Computed values

compound  space group  method  remark  formation energy [eV/atom]
Sr2PtAuZn2Si4  C222  DFT (PBEsol)  -  -0.6
CaMg3H4P4  P2  r2SCAN meta-GGA  doubtful: it relaxed to a cell whose proportions differ from the given one's by over 8%  -0.5
Cs₂Fr₃HBr₄  C2/m, #12  r2SCAN meta-GGA  -  -1.7
AgPd₂Hf  P4/mmm, #123  TM  -  -0.4
CuAgZr₂  P4/mmm, #123  AM05  -  -0.1
BiAg₅F₈  C2/m, #12  DFT (PBEsol)  -  -1.3
TaGaSe₄  P2/c, #13  vdW-DF3-opt1  -  -0.5
AlSrSiN₃  P2₁, #4  PET-OMAD-S (machine-learned potential)  -  -1.4
In₄CdP₄S  R3m, #160  PET-OMAD-S (machine-learned potential)  -  -0.3
AlLiS₂  I4̄2d, #122  PET-MAD-S 1.6+D3(BJ) (machine-learned potential)  -  -1.5
Si₃Ge₃N₈  R3̄m, #166  r2SCAN+D3(BJ)-ATM  -  -0.7
Al₂GaBP₄  R3m, #160  SCAN+rVV10  -  -0.4
CuCdLa₂  P4/mmm, #123  r2SCAN+SOC  -  -0.2
Ba₂SeS₂  C2/m, #12  r2SCAN meta-GGA  -  -1.9
PdTl2Cl6  Fm-3m  r2SCAN meta-GGA  -  -0.9
Zn₂MgTe₃  Cmc2₁, #36  optB88-vdW  doubtful: it includes the strain energy of another functional's geometry  -0.6
AlAgTe₂  Pmn2₁, #31  SCAN+rVV10  -  -0.3
AlGa₂BP₄  Amm2, #38  HSE06 hybrid DFT  -  -0.4
ReTe₂  P6̄m2, #187  TPSS  doubtful: it includes the strain energy of another functional's geometry  0.2
Ti₂Ta₃CN₄  P6̄m2, #187  r2SCAN meta-GGA  -  -1.2
ZnCu₂AsS₄  I4̄2m, #121  r2SCAN+SOC  doubtful: it includes the strain energy of another functional's geometry  -0.4
Ag₃LiI₄  I4̄2m, #121  DFT (PBEsol)  -  -0.6
ZnCa₃O₄  Pm, #6  r2SCAN+D3(BJ)-ATM  -  -2.7
VLiO₂  P6₃/mmc, #194  r2SCAN meta-GGA  -  -2.6
Zn₂Hg₂CdTe₅  Imm2, #44  r2SCAN meta-GGA  -  -0.4
CaSrCs₂Br₆  Fm3̄m, #225  HSE06 hybrid DFT  -  -2.2
Bi₃CdN  Pm3̄m, #221  MACE-MPA-0 (machine-learned potential)  -  0.5
Hg2SSe  P3m1  SCAN+rVV10  -  -0.2
CoLu₂MgO₆  R3̄, #148  r2SCAN meta-GGA  -  -2.8
SnZn₂S₄  I4̄2m, #121  DFT-LDA  -  -0.7
Al₂GaInSb₃As  Cm, #8  HSE06 hybrid DFT  -  -0.3
Cd₃BeS₂Se₂  R3m, #160  PET-OMAD-S (machine-learned potential)  -  -0.6